reaction intermediate of AlH(CH₃)₂ + AlI₃ → AlH(CH₃)I + Al(CH₃)I₂ (ligand exchange, gas phase), singlet state, old and new bonds both present by PW6B95-D3(BJ)//ωB97X-D3(BJ) (remark: not checked against measurements) => enthalpy relative to the separated reactants at 298 K -106.6 kJ mol⁻¹
gas-phase dissociative electron attachment e⁻ + PH2(tBu) → PH(tBu) + H⁻ by r²SCAN-D4//ωB97X-D3(BJ) (remark: not checked against measurements) => thermochemical reaction threshold ΔE(0 K) 2.63 eV
the reaction Al(C2H5)3Cl* + ScCl2* → Al(C2H5)2Cl* + Sc(C2H5)Cl2* on Al/Sc-terminated Al3Sc(111) by r²SCAN+rVV10//rev-vdW-DF2 (remark: the same calculation in rev-vdW-DF2 missed its lab check; the saddle is only one stage's, and another may be higher; DFT didn't follow the whole path) => activation energy relative to the separately adsorbed reactants 0.25 eV
formation of the Cl⁺ fragment ion from gaseous GaCl₂(NSi₂H₆)⁺ by neutral loss of GaCl(NSi₂H₆) by ωB97M-V//ωB97X-D3(BJ) (remark: not checked against measurements) => energy of dissociation at 0 K 7.86 eV
encounter complex of IrF₆ and HN(CH₃)₂ in the gas-phase protolysis yielding Ir(N(CH₃)₂)F₅ and HF, S = 3/2 by ωB97X-D3(BJ) => Ir-F bond length (bond that breaks during the reaction) 1.96 Å, Mayer bond order of the Ir–F bond broken in the reaction 0.59, H-N bond length (bond that breaks during the reaction) 1.06 Å, Mayer bond order of the H–N bond broken in the reaction 0.84, r(Ir–N) for the bond made in the reaction 3.53 Å, Mayer bond order (MBO) of the Ir–N bond created during the reaction 0.00
gaseous SiH3OCH(CH2N(CH3)2)(CH3), 10 Pa partial pressure, N₂ buffer gas at 100 Pa by unimolecular rate theory on PBE0-D3(BJ) (remark: the same calculation in ωB97M-V missed its lab check on main-group rates; faster routes may be missing) => upper bound on the total one-step unimolecular decomposition rate constant, as log10(k/s⁻¹), at 100 °C -20.9, upper bound on the total one-step unimolecular decomposition rate constant, as log10(k/s⁻¹), at 200 °C -13.1, upper bound on the total one-step unimolecular decomposition rate constant, as log10(k/s⁻¹), at 300 °C -7.1, upper bound on the total one-step unimolecular decomposition rate constant, as log10(k/s⁻¹), at 400 °C -2.8, minimum possible temperature for the overall single-step unimolecular decomposition rate to reach 0.01 s⁻¹ 425 °C
Al–ligand bond scission in Al(CH₃CH(CH₂)CH₃)Cl* yielding AlCl* and CH₃CH(CH₂)CH₃* on the Al/Co-terminated (110) surface of CoAl by harmonic transition-state theory on optB88-vdW//rev-vdW-DF2 (remark: the same calculation in rev-vdW-DF2 missed its lab check on barriers) => log10(k_1/s⁻¹), forward step, T = 200 °C 7.1, log10(k_1/s⁻¹), forward step, T = 300 °C 8.0, log10(k_1/s⁻¹), forward step, T = 400 °C 8.6, log10 k_b (s⁻¹ per site, unit coverages) at 300 °C 7.0
TiSi2 (Fddd), randomly placed Si vacancies, 2.9 per 100 lattice sites, or 4% of the Si sites, atoms at rest, averaged over directions by LDA + Kubo-Greenwood on PBEsol geometries (remark: not checked against measurements) => residual resistivity ρ_0 64.8 μΩ-cm, ρ_res/c (c = defect concentration) 23 μΩ cm per % of sites
CH₃C(C)O on Cu(111) by rev-vdW-DF2 => Bader charge on the adsorbate (net) -0.78 e, ΔΦ upon adsorption (1 adsorbate per 0.9 nm²) -0.32 eV, harmonic ν_max of the adsorbate 3051 cm-1
zincblende SiGe (F4̄3m), defect pair of a H interstitial and an O interstitial (Hᵢ–Oᵢ), an ordered alloy, charge 0, spin 1/2, about Cs symmetry, nucleus: O with 1 Si at 1.63 Å and 1 Ge at 1.85 Å, part of the defect, 2.6 Å from the atom with the most spin by DD-PBE0 on HSE06 geometries (remark: this charge is never the stable one; the sign means little, as η is near 1) => ¹⁷O quadrupole coupling constant -4.80 MHz
a-InGaZnO (In:Ga:Zn = 2:2:1), O atom (bonded to 3 In and 1 Ga; 3.80 Å from the defect) at interstitial H (charge -1; as a hydroxyl; nearest metals Ga at 2.7 Å, Zn at 2.7 Å, In at 2.9 Å, In at 2.9 Å and In at 3.1 Å) by r2SCAN (remark: such values missed their lab check; a learned potential made the glass; metals trap two of the electrons, and in HSE06 such forms are almost never as stable as charge +1) => C_Q (e²qQ/h) of ¹⁷O 2.55 MHz, quadrupolar asymmetry parameter η_Q 0.36
amorphous SiO₂ with 4.1 OH/nm², Mo(CO)6 adsorbed on a full inhibitor layer of methanesulfonic acid (bound by MeSO3H + OH* → CH3SO3* + H2O; 3.4 per nm²), 1.45 nm² surface unit cell by HSE06-D3(BJ)//r²SCAN+rVV10 (remark: not checked against measurements; one patch of a glass that a learned potential made; the slab has a lower form) => molecular ΔE_ads (negative for binding) -0.67 eV
clean W(110) surface, reaction [C5H4N]* + Mo(PhEt)2 → [C5H4N]Mo(PhEt)* + PhEt (Mo(PhEt)2 = bis(ethylbenzene)molybdenum) at a full inhibitor layer of pyridine (bound by pyridine → C5H4N* + ½ H2; 4.7 per nm²), in-plane cell area 1.48 nm², pressure of the gas 10 Pa by transition-state theory on rev-vdW-DF2//r²SCAN+rVV10 (remark: not checked against measurements; from a constrained structure, not a true saddle; with estimated vibrations) => decadic logarithm of the rate coefficient in s⁻¹ for reaction out of the adsorbed state at 250 °C -34.4
CH₃N(CH₃)CHCHN(CH₃)CH₃* + O* → CH₃N(CH₃)CHCN(CH₃)CH₃* + OH* step on the (0001) surface of Co by harmonic transition-state theory on RPBE//rev-vdW-DF2 => base-10 logarithm of the per-site forward rate constant in s⁻¹ at 200 °C and unit coverages 3.9, base-10 logarithm of the per-site forward rate constant in s⁻¹ at 300 °C and unit coverages 5.5, base-10 logarithm of the per-site forward rate constant in s⁻¹ at 400 °C and unit coverages 6.7, log10 k_b (s⁻¹ per site, unit coverages) at 300 °C 4.7
a-InGaZnO (In:Ga:Zn = 2:1:2), O atom (bonded to 2 In and 2 Zn; 3.79 Å from the defect) at interstitial H (charge +1; as a hydroxyl; nearest metals Ga at 2.3 Å, Zn at 2.4 Å, Ga at 2.5 Å, Ga at 2.9 Å and In at 3.3 Å) by r2SCAN (remark: such values missed their lab check; a learned potential made the glass; includes a lasting rearrangement of the glass) => C_Q (e²qQ/h) of ¹⁷O -2.38 MHz, quadrupolar asymmetry parameter η_Q 0.14
fluorinated monoclinic HfO₂(1̄11) surface (18.3 F/nm²), Si atom (bonded to 2 N and 2 C) of intact adsorbed SiMe2(NMe2)2, 0.76 nm⁻² coverage by HSE06 ΔSCF on r²SCAN+rVV10 geometries (remark: not checked against measurements; the surface is metastable, as it has a lower form; a bond of the surface opens) => XPS chemical shift of Si 2p3/2 relative to silicon bonded to 2 N and 2 C in gaseous BDMADMS 3.08 eV